crystal	space group	method	result
rhombohedral Sr4MgTe5	R-3m	GGA-PBEsol	lowest zone-center optical phonon frequency (negative if imaginary) 38.87 1/cm
trigonal MgZn2S2Se	P3m1	GGA-PBEsol	atomic volume 21.3 Å³/atom